First-principles data

As4Ga4In3N3 [R3m, No. 160] | PET-OMat-S (machine-learned potential) | bulk elastic modulus 70 GPa
Ag2Ni7 [P-62m, No. 189], lattice fixed to that of Ni7Cu2 | MACE-MPA-0 (machine-learned potential) | bulk elastic modulus 295 GPa
LuSbY [P4/nmm, No. 129], lattice fixed to that of YScSb | PET-MAD-S 1.6 (machine-learned potential) | bulk elastic modulus 75 GPa
CaN6 [P21/m, No. 11] | r2SCAN meta-GGA (remark: doubtful: the cell is unstable against strain in DFT) | bulk elastic modulus 40 GPa; vs experimental value: CaN6 (Fddd): bulk modulus = 31 GPa